Simulation summary

Q: What does PBEsol give for orthorhombic Sn₃Au₂PtLu₃ (Imm2)?
A: The volume is 23 Å3/atom.